{"compound": "β-Si3N4(0001) with 6.0 NH2 and 6.0 NH per nm²", "system": "band of the symmetric N-H stretch of weakly hydrogen-bonded NH2 bonded to Si (one mode per cell) at the reacting site after the step N-H* + Hf(NMe2)4 → N-Hf(NMe2)3* + HNMe2, 1.5 nm² cell", "method": "r2SCAN+rVV10", "remark": "such values missed their lab check in r2SCAN+rVV10; the product may have lower forms", "wave number (harmonic) [cm⁻¹]": 3503, "harmonic frequency of the deuterated isotopologue (D replacing H) [cm⁻¹]": 2534}